With rev-vdW-DF2, we obtain for interstitial hydrogen just below the rhodium (111) surface (1.8 H atoms/nm², most stable site 2.15 to 4.3 Å deep) a lowest of three vibrational eigenfrequencies with only the H atom free to move of 609 cm-1, a ν_mid(H) (middle of 3 modes, fixed host) of 614 cm-1 and a largest of the three hydrogen vibration frequencies in the rigid-lattice approximation of 616 cm-1.
Calculations on the transition state for H penetration into the Ru(10-10) surface (1.4 H atoms/nm², between its most stable site on the surface and that up to 2.15 Å deep) with rev-vdW-DF2 yield a H vibrational frequency (lower of two transverse modes, frozen lattice) of 1590 cm-1 and a vibrational wavenumber of H in the frozen host (upper of two modes normal to the path) of 1652 cm-1.